First-principles data

When chalcopyrite cadmium tin arsenide is calculated with r2SCAN, the modulus of rigidity (G) is 26 GPa and the modulus of elasticity in tension is 67 GPa. In the lab, it shows a Young's modulus of 75.3 GPa.